First-principles data

Formula; Space group; Case; Functional; Remark; Result
hexagonal Y3MnAl3Ge2; P-62m; (10-10) surface plane, 6.0 Å thin film; HSE06; not the ground state; total magnetic moment per atom 0.43 μB/atom
orthorhombic CdHg4Se3STe; C2221; -; r2SCAN; -; average volume per atom 29.8 Å³ per atom
Sc3ZnN2; P63/mmc; Cd substituting for Zn, 1 in 8; PBEsol; -; substitutional energy -0.16 eV
monoclinic TaW3S2Se6; Pm; neutral Se-on-W antisite defect (Se_W) (site 2 of 3), 24-atom host supercell; r2SCAN+rVV10; -; D(E) averaged from about 0.4 eV below to about 0.4 eV above EF 0.168 states/eV per atom
tetragonal MgScNi; P4/mmm; (110) surface plane, 6.7 Å thin film; LDA; doubtful: it includes the strain energy of another functional's geometry; surface energy per unit area 1.32 J/m2
hexagonal Nb2Cu3Al; P63/mmc; -; PBEsol; -; calculated band gap Eg 0.00 eV
Zr3MoC2N2; Cm; -; SevenNet-l3i5 (machine-learned potential); -; "isotropic shear modulus μ (Hill approximation) 111.7 GPa; E_VRH 289.9 GPa; ν_VRH 0.298; isotropic aggregate VP 7.350 km/s; aggregate shear-wave velocity VS 3.942 km/s; Debye temperature (elastic) 569.6 K"
Nb3Co2RuSi3; Amm2; -; PBEsol; -; average volume per atom 13.6 Å³ per atom
AuBi2Sb; R-3m; neutral Sb vacancy, 28-atom cell; r2SCAN; -; "mean outward displacement of first-shell atoms from the defect site 0.158 Å; maximum displacement of a host atom from its unrelaxed position 0.172 Å"
tetragonal La4BiTe7; P-4m2; -; r2SCAN; -; "lattice constant a 4.549 Å; length of lattice vector c 18.86 Å"
monoclinic W2NiP3; C2/m; -; r2SCAN; -; average volume per atom 14.0 Å³ per atom
monoclinic Sr2RuCuZn6; C2/m; -; PET-OMat-S (machine-learned potential); -; enthalpy of formation -0.15 eV/atom
hexagonal In7Sn3; P63mc; Cd atom occupying an In lattice site (Cd_In) (6-fold site), 1 out of 28; HSE06; -; substitutional energy 0.07 eV
orthorhombic Rb2AsP2; Fmmm; neutral P vacancy (V_P), 30-atom host supercell; LDA; -; "total magnetization of the cell 0.995 Bohr magnetons; maximum spin magnetic moment on a single atom 0.309 Bohr magnetons"
Ta8Au; I4/mmm; (001) surface, 6.8 Å film; HSE06; -; work function Φ 4.07 eV
orthorhombic Ca3Ag2AuPSb2; Amm2; -; PBEsol; doubtful: the cell and its end members may not have kept one structure; mixing energy relative to Ca3Ag3PSb2 and Ca3Au3PSb2 in the P-62m structure -0.993 meV atom⁻¹
tetragonal SnGe6Si; I-4; -; LAK; -; "calculated widest band gap in the vicinity of the Fermi level 0.670 eV; calculated energy of the lowest unoccupied state relative to the highest occupied state 0.670 eV"
GeSi2; P2/m; P substituting for Si (next to 2 Ge and 2 Si), 1 in 16; mBJ; -; "calculated widest band gap in the vicinity of the Fermi level 0.984 eV; calculated energy of the lowest unoccupied state relative to the highest occupied state 0.000 eV"
orthorhombic Sc5Bi; Cmmm; -; r2SCAN; -; D(E) averaged from about 0.2 eV below to about 0.2 eV above EF 1.529 states/eV per atom
trigonal FeCoNi2; P-3m1; (10-10) surface plane, 4.3 Å thin film; PBEsol; -; "mean NN distance 2.381 Å; slab thickness between the outermost nuclei 2.990 Å; min. internuclear distance 2.316 Å"
Ta3VW4; P4/mmm; (110) surface, 6.7 Å film; PBEsol; -; work function Φ 4.83 eV
tetragonal Pd5Ni2; I4/mmm; (100) surface plane, 5.4 Å thin film; LDA; -; "D(E) averaged from about 0.2 eV below to about 0.2 eV above EF 1.987 states/eV per atom; degree of spin polarisation around EF -39.54 %; maximum spin magnetic moment on a single atom 0.868 Bohr magnetons"
rhombohedral NaAgTl2F6; R3; Br atom occupying a F lattice site (Br_F) (2-fold site), 1 out of 18; optB88-vdW; doubtful: it includes the strain energy of another functional's geometry; substitutional energy 1.64 eV
triclinic La3Ag3In; P-1; -; r2SCAN; -; D(E) averaged from about 0.4 eV below to about 0.4 eV above EF 0.990 states/eV per atom